Calculated properties

| Crystal | Symmetry | observed | Theory | Remark | Theoretical band gap [eV] |
|---|---|---|---|---|---|
| orthorhombic BeAlBO₄ | Pnma, No. 62 | - | DFT-HSE06 | - | 8.04 |
| monoclinic lithium zirconium oxide Li₇Zr₂O₉ | Cm, No. 8 | - | GW (G0W0@r2SCAN) | - | 5.69 |
| Fe2Be | Cmcm | - | DFT-PBEsol | - | 0.00 |
| monoclinic magnesium dimolybdate | P2₁/c, No. 14 | - | DFT-HSE06 | - | 5.05 |
| KMn4IrAs2 | P4/mmm | - | DFT-r2SCAN | - | 0.00 |
| 1T-zirconium disulphide | - | band gap 1.68 eV (1T) | r2SCAN+rVV10 | - | 1.16 |
| orthorhombic Cu-In compound Cu₆In | Imma, No. 74 | - | DFT-r2SCAN | - | 0.00 |
| orthorhombic barium magnesium antimonide BaMgSb₂ | Pnma, No. 62 | - | r2SCAN+rVV10 | without spin-orbit coupling | 0.00 |
| tetragonal rubidium hexafluorogermanate | P4₂/mnm, No. 136 | - | DD-RSH-CAM with spin-orbit coupling | - | 13.54 |
| rhombohedral gallium niobium molybdenum oxide GaNbMoO₇ | R3, No. 146 | - | r2SCAN+rVV10 | - | 4.12 |
| monoclinic Mg₃ZrB₆O₁₄ | Cm, No. 8 | - | DFT-HSE06 | - | 5.47 |
| SrCoO2 | I-42d | - | r2SCAN+U | - | 2.68 |